Simulation summary

Q: What does transition-state theory on ωB97M-V//r2SCAN+rVV10 give for the reaction MoO2Br2 → MoO2Br* + Br* on amorphous HfO2 with 6.7×10¹⁴ OH/cm² (1.19 nm² supercell, gas pressure 10 Pa) (remark: r2SCAN+rVV10 missed its lab check on sticking probabilities; a lower path may exist; one patch of a glass that a learned potential made; other bonds change too; the saddle may be that of another motion; with estimated vibrations)?
A: The log10 of the rate constant of the reaction from the adsorbed state in s⁻¹ (250 °C) is 6.6.

Q: What does ωB97M-V//ωB97X-D3(BJ) give for the gas-phase dissociation n-C3F7OCH3 → C2F5 + CH3OCF2 (parent molecule: heptafluoropropyl methyl ether) (remark: not checked against measurements)?
A: The bond dissociation energy at 0 K is 3.98 eV.

Q: What does CCSD(T)//PBE0-D3(BJ) give for the gas-phase reaction RhCl(cod) + SiH4 → RhH(cod) + SiH3Cl (cod: 1,5-cyclooctadiene) (remark: not checked against measurements)?
A: The reaction enthalpy at 298 K is 55.6 kJ/mol.

Task: estimate the r2SCAN+rVV10 result for a free-standing (011) film of 8 cation layers cut from polar orthorhombic (Pca21) ZrO2 (polar axis c, 1×2 cell, with 3 × (F⁻ added on the positive face and O replaced by F on the negative face) per 76 Å² cell) (remark: not checked against measurements; it may have no barrier to the lower form; only metastable).
Answer: spacing between cation layers 7 and 8 (counted from the polarization's positive face) 1.687 Å

Q: What does r2SCAN+rVV10 give for single Pt atom on free-standing monolayer 1H-MoTe2 with a single Mo vacancy (where the adatom comes to rest) (remark: this method missed its lab check)?
A: The distance from the sheet's mid-plane is 0.00 Å.

Q: What does r²SCAN give for an In atom (bonded to 5 O; 3.97 Å from the defect) at an O vacancy (charge 0; the missing O was bonded to 1 In, 1 Ga and 2 Zn; nearest metals Zn at 1.4 Å, Zn at 1.7 Å, In at 2.3 Å, Ga at 2.7 Å and Ga at 3.1 Å) in non-crystalline InGaZnO4 formed by cooling at 3 kelvin per picosecond (remark: not checked against measurements; a learned potential made the glass; includes a lasting rearrangement of the glass; with the core hole its sign may differ)?
A: The initial-state In 1s binding-energy shift (relative to its element's mean in the defect-free film) is -0.23 eV and the initial-state In 1s binding-energy shift (relative to the same atom without the defect) is -0.17 eV.

Task: estimate the DD-PBE0 result for an O vacancy that has trapped two H in amorphous In–Ga–Zn oxide of composition In:Ga:Zn = 5:1:3 (remark: a learned potential made the glass; not checked against measurements).
Answer: standard deviation over sites of the lowest single-hop barrier (charge 0, H moves among the metals) 0.61 eV

Task: estimate the r2SCAN + transition-state theory with r2SCAN vibrations result for the Si vacancy on Rh/Si-terminated B20 RhSi(100) (ideal cut, lowest-energy termination) (remark: this method missed its lab check on pure metals' adatoms).
Answer: log10 of the defect's own diffusion coefficient in cm²/s at 300 °C (along the faster of two perpendicular surface axes) -12.7, log10 of the surface mass-transport diffusivity δD in cm³/s at 100 °C (along the faster of two perpendicular surface axes, stoichiometric crystal) -35.8, log10 of the surface mass-transport diffusivity δD in cm³/s at 300 °C (along the faster of two perpendicular surface axes, stoichiometric crystal) -26.8 and log10 of the surface mass-transport diffusivity δD in cm³/s at 400 °C (along the faster of two perpendicular surface axes, stoichiometric crystal) -24.3